Task: estimate the r2SCAN+rVV10 result for the reaction Si-N + NH3 → Si-NH2 + H-N of one molecule with one Si-N bond in amorphous Si2N2O network (one 1.76 Å Si-N bond singled out for a low TS, attacked Si center bearing 2 O and 2 N, outgoing N attached to 3 Si with its other bonds 116° and 130° from the one that breaks) (remark: a learned potential made the glass).
Answer: zero-point correction to the energy of the molecule beside the bond before it reacts (relative to the free gas and the empty glass) 0.19 eV and zero-point correction to the reaction energy (from the free gas and the empty glass) 0.13 eV

Task: estimate the r2SCAN+rVV10 result for the reaction P-O + H2O → P-OH + H-O of one molecule with one P-O bond in phosphorus-doped oxide (PSG) with 1 P per 8 Si (Si32P4O74 cell) (attack on P in one PO4 unit, breaking a representative 1.54 Å bond to the O that bridges 1 P and 1 Si at 157°) (remark: the glass is a bond-switching model; other bonds change too).
Answer: zero-point correction to the energy of the molecule beside the bond before it reacts (relative to the free gas and the empty glass) 0.15 eV

Task: estimate the r2SCAN+rVV10 result for the reaction Si-C + H2 → Si-H + H-C of one molecule with one Si-C bond in organosilicate glass (SiCOH) with CH2 as a quarter of its bridges (modelled as Si32C16O48H32) (at one 1.86 Å bond picked as typical, with the attacked Si bonded to 2 O and 2 C, and the leaving C to 2 H and 2 Si at angles of 107°, 110° and 115° to the bond) (remark: the glass is a bond-switching model).
Answer: zero-point correction to the energy of the molecule beside the bond before it reacts (relative to the free gas and the empty glass) 0.08 eV and zero-point correction to the reaction energy (from the free gas and the empty glass) 0.28 eV

Task: estimate the r2SCAN+rVV10 result for the reaction Si-F + NH3 → Si-NH2 + HF of one molecule with one Si-F bond in FSG (SiOF) with 7 at.% F (modeled as Si36F8O68) (one 1.58 Å bond sampled as typical, leaving F initially bonded to 1 Si, attacked Si lying 1.58 Å from its F neighbour and 1.60, 1.61 and 1.61 Å from its three O neighbours) (remark: the glass is a bond-switching model).
Answer: zero-point correction to the energy of the molecule beside the bond before it reacts (relative to the free gas and the empty glass) 0.07 eV, zero-point correction to the transition-state energy (relative to the free gas and the empty glass) 0.01 eV and zero-point correction to the reaction energy (from the free gas and the empty glass, with the by-product removed to the gas) -0.05 eV

Task: estimate the r2SCAN+rVV10 result for the reaction Si-O + H2O → Si-OH + H-O of one molecule with one Si-O bond in densified amorphous SiO2 (at one 1.64 Å bond picked for a low product, with the attacked Si bonded to 4 O, and the leaving O to 2 Si at an angle of 123° to the bond) (remark: the glass is a bond-switching model).
Answer: zero-point correction to the energy of the molecule beside the bond before it reacts (relative to the free gas and the empty glass) 0.15 eV, zero-point correction to the transition-state energy (relative to the free gas and the empty glass) 0.02 eV and zero-point correction to the reaction energy (from the free gas and the empty glass) 0.11 eV

Task: estimate the r2SCAN+rVV10 result for the reaction Si-N + H2 → Si-H + H-N of one molecule with one Si-N bond in SiOCN (amorphous, 11 at% H, model formula Si40O40N18C10H14) (one site chosen for a low-lying product: 1.75 Å bond, attacked Si with 2 O and 2 N neighbors, leaving N with 3 Si neighbors, angles to the bond 125° and 126°) (remark: the glass is a bond-switching model).
Answer: zero-point correction to the energy of the molecule beside the bond before it reacts (relative to the free gas and the empty glass) 0.03 eV, zero-point correction to the transition-state energy (relative to the free gas and the empty glass) 0.12 eV and zero-point correction to the reaction energy (from the free gas and the empty glass) 0.26 eV

Q: What does r2SCAN+rVV10 give for the reaction Si-Si + HF → Si-F + H-Si of one molecule with one Si-Si bond in amorphous hydrogenated silicon with 10 at.% hydrogen content (simulated as H12Si108) (at one 2.43 Å bond picked for a low product, with the attacked Si bonded to 4 Si, and the leaving Si to 4 Si at angles of 62°, 91° and 119° to the bond) (remark: a learned potential made the glass; some cells of the glass have a lower form)?
A: The zero-point correction to the energy of the molecule beside the bond before it reacts (relative to the free gas and the empty glass) is 0.01 eV and the zero-point correction to the reaction energy (from the free gas and the empty glass) is 0.02 eV.

Task: estimate the r2SCAN+rVV10 result for the reaction Si-CH3 + HF → Si-F + CH4 of one molecule with one Si-CH3 bond in porous organosilica glass (SiCOH) with Me/Si = 2/3 (simulation cell: Si27C18O45H54) (one typical bond, r = 1.83 Å, θ(Si–C–X) = 110°/110°/112°, nearest neighbors of attacked Si: 3 O and 1 C, of leaving C: 3 H and 1 Si) (remark: the glass is a bond-switching model).
Answer: zero-point correction to the energy of the molecule beside the bond before it reacts (relative to the free gas and the empty glass) 0.08 eV, zero-point correction to the transition-state energy (relative to the free gas and the empty glass) -0.02 eV and zero-point correction to the reaction energy (from the free gas and the empty glass, with the by-product removed to the gas) 0.04 eV

Task: estimate the r2SCAN+rVV10 result for the reaction Si-O + HBr → Si-Br + H-O of one molecule with one Si-O bond in methylated silica glass (SiCOH) with equal numbers of methyl groups and Si atoms (simulation cell Si22C22O33H66) (at one 1.64 Å bond picked for a low transition state, with the attacked Si bonded to O at 1.62, O at 1.64, O at 1.65 and C at 1.84 Å, and the leaving O to 2 Si at an angle of 127° to the bond) (remark: the glass is a bond-switching model).
Answer: zero-point correction to the energy of the molecule beside the bond before it reacts (relative to the free gas and the empty glass) 0.04 eV and zero-point correction to the reaction energy (from the free gas and the empty glass) 0.13 eV

Task: estimate the r2SCAN+rVV10 result for the reaction Si-O + H2 → Si-H + H-O of one molecule with one Si-O bond in organosilicate glass (SiCOH) with one methyl group to three Si (modelled as Si30C10O55H30) (at one 1.61 Å bond picked as typical, with the attacked Si bonded to 4 O, and the leaving O to 2 Si at an angle of 142° to the bond) (remark: the glass is a bond-switching model).
Answer: zero-point correction to the energy of the molecule beside the bond before it reacts (relative to the free gas and the empty glass) 0.03 eV, zero-point correction to the transition-state energy (relative to the free gas and the empty glass) 0.13 eV and zero-point correction to the reaction energy (from the free gas and the empty glass) 0.23 eV

Q: What does r2SCAN+rVV10 give for the reaction Sr-O + H2O → Sr-OH + H-O of one molecule with one Sr-O bond in amorphous SrTiO3 network (single typical site, bond length 2.59 Å, first shell of target Sr: 7 O, of leaving O: 1 Ti and 3 Sr, angles to the bond at O: 89°, 97°, 110°) (remark: a learned potential made the glass; other bonds change too)?
A: The zero-point correction to the energy of the molecule beside the bond before it reacts (relative to the free gas and the empty glass) is 0.13 eV.

Task: estimate the r2SCAN+rVV10 result for the reaction Si-H + HBr → Si-Br + H2 of one molecule with one Si-H bond in Si36N22C28H54 model of a-SiCN:H at 39 at% H (attack at Si bearing 1 H and 3 N, leaving H attached to 1 Si, at one 1.49 Å bond selected for a low-energy product) (remark: the glass is a bond-switching model).
Answer: zero-point correction to the energy of the molecule beside the bond before it reacts (relative to the free gas and the empty glass) 0.04 eV and zero-point correction to the reaction energy (from the free gas and the empty glass, with the by-product removed to the gas) -0.10 eV